Simulation summary

Hf15SiO32 (P1, No. 1) / r²SCAN / Eg (r2SCAN, no SOC): 4.70 eV
MnPdAs (P21/m, No. 11) / r²SCAN / ħω_p: 2.77 eV / vF,rms: 3.10 ×10⁵ m/s / product of resistivity and mean free path: 22.1 ×10⁻¹⁶ Ω m² / lowest Drude plasma frequency: 1.93 eV / maximum Drude plasma frequency: 3.68 eV / ρλ product along the best axis: 13.1 ×10⁻¹⁶ Ω m²
NbAuZn (P4/nmm) / r²SCAN (remark: metallic, and in good metals electrons carry most of the heat) / Pugh ratio (K/G): 3.64 / speed of sound (longitudinal): 4.14 km/s / shear-wave speed cs: 1.85 km/s / mean sound velocity vm: 2.09 km/s / Debye characteristic temperature: 245 K / minimum lattice thermal conductivity: 0.68 W/(m·K)
Sr2PdCu3Ge4 (P-4m2) / r²SCAN / bare Drude plasma energy: 5.33 eV / lowest principal unscreened plasma frequency: 3.32 eV / first (lowest) plasmon energy: 2.79 eV / optical transparency window width ΔE above the plasmon: 0.00 eV / localized surface plasmon resonance quality factor −ε1/ε2 at 633 nm: 1.1 / solar-weighted absorptance of an optically thick sample: 33 %
ZrRu2 (P63/mmc, No. 194) / r²SCAN / E_f: -0.40 eV per atom
Y2MgRh3 (P-3m1) / r²SCAN / volume: 18.3 Å³/atom
C6H12N2NiO6 (P21) / r²SCAN+U+rVV10 / mh at 23° to [100]: 3.1 m₀ / hole effective mass along the b axis: 10 m₀ / hole mass along an axis tilted 6° from [101]: 15 m₀
D023 hafnium trialuminide (I4/mmm, No. 139) / r²SCAN / intensity reflection coefficient at 450 nm: 57 % / intensity reflection coefficient at 550 nm: 59 % / intensity reflection coefficient at 633 nm: 61 % / intensity reflection coefficient at 650 nm: 61 %